DFT results

Compound & Space group & Theory & Remark & top zone-centre optical mode [cm^-1] \\
\hline
ScCuTe2 & R-3m & hybrid DFT (HSE06) & without LO-TO splitting & 236 \\
Pb5S2SeTe2 & I4mm, No. 107 & PET-MAD-S 1.6 (machine-learned potential) & without LO-TO splitting & 216 \\